DFT results

an As vacancy near the interface of Al2O3 on In-terminated InAs(001), 2.0 Å into the InAs from interface 1, the upper cation-terminated (001) face of InAs against Al2O3, at a site bonded to 4 In by HISS (remark: one site in one model; one charge is only metastable; a nearby site is lower; a lower state of another sort isn't counted; includes a wider rearrangement of the stack; the defect moves or rebonds away from this site; not converged with the cell's size; the same calculation in HSE06 missed its lab check) -> transition level above valence band of InAs (+1/-1) 1.36 eV